First-principles data

GGA-PBEsol run on α-cristobalite silica (space group P4_12_12), external pressure of 3 GPa finished: lattice constant a = 4.800 Å, lattice constant c = 6.547 Å, density = 2.646 g/cm³, mean distance to the nearest neighbour = 1.620 Å, shortest distance from Si to its first shell of neighbours = 1.620 Å, longest distance from Si to its first shell of neighbours = 1.623 Å; vs experiment: SiO2 (cristobalite, P41212) at ambient pressure: density 2.26 g/cm³ (X-ray density, phase in fly ash sintered at 1200 C, X-ray diffraction); SiO2 (α-cristobalite, P41212) at ambient pressure: a = 4.957, c = 6.89 Å
GGA-PBEsol run on TiGeO4 (space group Cmmm), +0.8% biaxial strain parallel to (001) finished: calculated smallest direct gap = 1.177 eV
PBE+U run on Rb2KFeF6 (space group Fm-3m) finished: energy of formation = -2.96 eV/atom
EAM (force field) run on MoCo2 (space group Fd-3m) finished: volume = 13.0 Å³/atom
GGA-PBEsol run on ordered TiSi0.625Ge0.375 (space group P2/m), +3% biaxial strain parallel to (001) finished: lattice constant a = 4.455 Å, lattice constant b = 3.724 Å, lattice constant c = 14.67 Å, density = 5.085 g/cm³, mean distance to the nearest neighbour = 2.603 Å, shortest distance from Ti to its first shell of neighbours = 2.580 Å
r²SCAN run on SrCaAsI (space group Pmm2) finished: volume = 44.7 Å³/atom
SevenNet-0 (machine-learned potential) run on AlNiCu (space group P3m1) finished: shear modulus (Hill average) = 43.85 GPa, Young's modulus (Hill average) = 119.6 GPa, elastic constant C11 = 202.7 GPa, elastic constant C12 = 110.2 GPa, elastic constant C13 = 108.8 GPa, elastic constant C33 = 265.0 GPa
GGA-PBEsol run on Ta2Nb4S15 (space group Cm) (remark: doubtful: the gap is so narrow that the bands may be inverted) finished: hole mass (harmonic mean over directions) = 2.094 m_e
MS2 run on ordered Cd0.5Hg0.5S0.5Se0.5 (space group Pmm2) finished: energy of formation = -0.36 eV/atom
vdW-DF run on BaPbZr2O6 (space group Pmm2), +3% biaxial strain parallel to (001) finished: energy relative to the unstrained cell = 20.82 meV/atom, mean in-plane stress, positive in tension = 6.747 GPa
GGA-PBE run on EuZnAlP2 (space group P2/m) finished: net moment = 1.40 μB/atom
PET-OMat-S (machine-learned potential) run on Ta6AgAl (space group Pm-3), +0.75% biaxial strain parallel to (001) finished: energy relative to the unstrained cell = 2.188 meV/atom, mean in-plane stress, positive in tension = 2.599 GPa